{"formula": "orthorhombic V₅Ge", "sg": "Cmmm, orthorhombic", "case": "+1.5% biaxial strain in the (100) plane", "xc": "PET-OMat-S (machine-learned potential)", "mean atomic volume [A^3/atom]": 14}
{"formula": "monoclinic Nb₄Ru₅Pt", "sg": "C2/m, monoclinic", "xc": "DFT-r2SCAN", "K0 [GPa]": 255}
{"formula": "CuV2O6", "sg": "Amm2", "xc": "DFT-HSE06", "remark": "doubtful: two programs disagree under PBEsol", "average Cu-site bond length (5 nearest neighbors) [Å]": 2.011}
{"formula": "monoclinic CoPtIr₂Si₄", "sg": "Pm, monoclinic", "xc": "DFT-PBEsol", "density of states within about 0.2 eV of the Fermi energy [states/eV per atom]": 0.257}
{"formula": "tetragonal FeAlGe", "sg": "I4mm, tetragonal", "xc": "SevenNet-0 (machine-learned potential)", "remark": "without LO-TO splitting", "highest Γ-point phonon frequency [cm-1]": 328}
{"formula": "cubic Nb₆PdGa", "sg": "Pm3̄, cubic", "xc": "MS-B86bl", "mean atomic volume [A^3/atom]": 17}
{"formula": "tetragonal HfPt₈", "sg": "I4/mmm, tetragonal", "xc": "BEEF-vdW", "enthalpy of formation [eV per atom]": -0.5}
{"formula": "rhombohedral HfTiNi₂Si₂", "sg": "R3m, rhombohedral", "case": "-1.5% biaxial strain in the (0001) plane", "xc": "DD-r2SCANH", "calculated bandgap [eV]": 1.0}
{"formula": "rhombohedral In₃GaTe₂Se₂", "sg": "R3m, rhombohedral", "case": "-1.2% biaxial strain in the (0001) plane", "xc": "HSE06+D3", "calculated bandgap [eV]": 0.8}
{"formula": "tetragonal Fe₅Pt₄Ni", "sg": "P4/mmm, tetragonal", "xc": "DFT-HSE06", "enthalpy of formation [eV per atom]": -0.5}
{"formula": "triclinic Cd₂Sn₂HgTe₅", "sg": "P1̄, triclinic", "case": "P-1 order with 44% unlike pairs", "xc": "PET-OMAD-S (machine-learned potential)", "energy relative to the ordered C2/m structure [meV/atom]": 0.021}
{"formula": "Ba2BiVN4", "sg": "P4mm", "xc": "MS2", "density of states within about 0.2 eV of the Fermi energy [states/eV per atom]": 0.163}